Task: estimate the DFT (r2SCAN) result for CrTiTaS2 [No. 107].
Answer: total magnetic moment per atom 0.00 μB/atom

Task: estimate the DFT (r2SCAN) result for FeCoPt2 [No. 123].
Answer: heat of formation -0.24 eV per atom

Q: What does DFT (r2SCAN) give for ditungsten trioxide [No. 167]?
A: The heat of formation is -1.67 eV per atom.

Task: estimate the DFT (r2SCAN) result for TaPt2B [No. 194].
Answer: total magnetic moment per atom 0.00 μB/atom